Computed values

Compound	Space group	Method	Remark	E_mix (ref. InAl₄Sb₅ and InGa₄Sb₅, both Imm2) [meV atom⁻¹]
InAlGa3Sb5	Cm	r2SCANh	doubtful: it includes the strain energy of another functional's geometry	2.179